Computed values

r2SCAN meta-GGA gives Rh4Co3 [I4/mmm] a bandwidth of hyperbolic dispersion of 0.00 eV and an average interband contribution to Im(ε) in the 800–2500 nm range of 57.
r2SCAN meta-GGA gives Cu2RhMg3Y3 [P-62m] a bandwidth of hyperbolic dispersion of 0.00 eV and an average interband contribution to Im(ε) in the 800–2500 nm range of 42.
r2SCAN meta-GGA predicts that PdAgF4 [I4/mcm] has a bandwidth of hyperbolic dispersion of 0.00 eV and an average interband contribution to Im(ε) in the 800–2500 nm range of 5.4.
r2SCAN meta-GGA gives In2ZnPd2Mg5 [P4/mbm] a bandwidth of hyperbolic dispersion of 0.00 eV and an average interband contribution to Im(ε) in the 800–2500 nm range of 68.
r2SCAN meta-GGA gives RuLa3 [Cmcm] a bandwidth of hyperbolic dispersion of 0.00 eV and an average interband contribution to Im(ε) in the 800–2500 nm range of 45.
r2SCAN meta-GGA gives Ru2Ni [Cmcm] a bandwidth of hyperbolic dispersion of 0.00 eV and an average interband contribution to Im(ε) in the 800–2500 nm range of 86.
r2SCAN meta-GGA gives Zn6GaAl5 [Cmmm] a bandwidth of hyperbolic dispersion of 0.00 eV and an average interband contribution to Im(ε) in the 800–2500 nm range of 22.
r2SCAN meta-GGA gives PtIr2Rh9 [P4/mmm] a bandwidth of hyperbolic dispersion of 0.00 eV and an average interband contribution to Im(ε) in the 800–2500 nm range of 69.